DFT results

## Cs2 F1 I1 (100) (space group No. 127), 4.4-Å-thick slab
HSE06 results
VBM depth below vacuum: 4.21 eV